Sn4GaAg3Ca2 in P-4m2, no. 115; DFT (r2SCAN); formation energy per atom: -0.30 eV/atom
PdHf3N in Cmcm, no. 63; DFT (r2SCAN); formation energy per atom: -1.15 eV/atom